Simulation summary

an NbOI2-type monolayer of NbOCl2, at +2% biaxial strain, uniform polarization reversal at fixed lattice, s is the path length over all atoms by r2SCAN+rVV10 (remark: not checked against measurements) => polar displacement of the metals along the metal-oxygen chain axis at s = 0.06 Å 0.17 Å, polar displacement of the metals along the metal-oxygen chain axis at s = 0.13 Å 0.14 Å, polar displacement of the metals along the metal-oxygen chain axis at s = 0.2 Å 0.09 Å, polar displacement of the metals along the metal-oxygen chain axis at s = 0.3 Å 0.03 Å, polar displacement of the metals along the metal-oxygen chain axis at s = 0.39 Å 0.00 Å